{"compound": "Ta-Au-Ag compound TaAuAg", "space_group": "P4/nmm, No. 129", "system": "(110) surface plane, film thickness 8.1 Å", "method": "HISS", "density of states within about 0.2 eV of the Fermi level [states/eV per atom]": 0.484}
{"compound": "Sr-Mg-Ag compound SrMgAg", "space_group": "P4/nmm, No. 129", "system": "(100) surface plane, film thickness 4.5 Å", "method": "r²SCAN+SOC", "density of states within about 0.2 eV of the Fermi level [states/eV per atom]": 0.585}
{"compound": "V4Rh5", "system": "(100) film, about 8 Å thick ({110} on the underlying cubic axes), with Ru for the outermost Rh", "method": "hybrid DFT (HSE06)", "density of states within about 0.2 eV of the Fermi level [states/eV per atom]": 0.553}
{"compound": "palladium bismuth arsenide Pd4BiAs3", "space_group": "Imm2, No. 44", "system": "(100) surface plane, film thickness 9.7 Å", "method": "DFT (r2SCAN)", "density of states within about 0.2 eV of the Fermi level [states/eV per atom]": 0.341}